Sb2Se3, Ge substituting for Sb (6-fold site) in a sheet, doped with 12.5% germanium by PW91 => electron work function 5.1 eV
tetragonal Al3As2Sb [I-4m2], (100) surface plane, 6.3 Å thick by hybrid DFT (HSE06) => ionization potential (IP) 5.4 eV
monoclinic ordered ZnS0.5Se0.375Te0.125 [Pm] by DFT-PBEsol => electron band mass 0.12 m_e
tetragonal AuSn2 [I4/mmm], (001) surface plane, 6.5 Å thick by WC => calculated energy band gap 0.0 eV; vs experimental value: bulk AuSn2 (Pbca): band gap 0 eV (a metal, no gap)
tetragonal V2FePd [P4/mmm], (110) surface plane, 7.6 Å thick by DFT-PBE (remark: doubtful) => average nearest-neighbor distance 2.444 Å, vertical distance between the film's topmost and bottommost nuclei 5.840 Å, shortest interatomic distance d_min 2.320 Å
α-GeTe [R3m] by DFT-PBEsol => calculated energy band gap 0.5 eV; vs experimental value: optical gap 0.5 eV
cubic MnZn [Pm-3m], (110) surface plane, 17.0 Å thick by DFT-PBE (remark: not the ground state) => average nearest-neighbor distance 2.587 Å, vertical distance between the film's topmost and bottommost nuclei 15.08 Å, shortest interatomic distance d_min 2.585 Å
trigonal ordered In0.5Ga0.5S0.25Se0.75 [P3m1] by PBE+D3(BJ) => lattice constant a 3.847 Å, lattice parameter c 16.28 Å
beta-Co, (001) surface plane, 5.2 Å thick by DFT-PBEsol => average nearest-neighbor distance 2.427 Å, vertical distance between the film's topmost and bottommost nuclei 3.398 Å, shortest interatomic distance d_min 2.427 Å
rhombohedral Mg4AlSb [R-3m], (11-20) surface plane, 4.7 Å thick by DFT (LDA) => ionization potential (IP) 3.9 eV
antifluorite K2Te by HSE06@PBE => calculated largest energy gap near the Fermi level 2.895 eV, calculated energy gap between occupied and unoccupied states 2.895 eV
GeSiO4 [C2], Al substituting for Si, 1 in 6 by DFT-PBEsol => lattice constant a 9.017 Å, length of lattice vector b 5.096 Å, lattice parameter c 8.466 Å, ⟨d⟩ from the doped site to its 4 NNs 1.739 Å, ΔV_atom/V_atom 2.762 %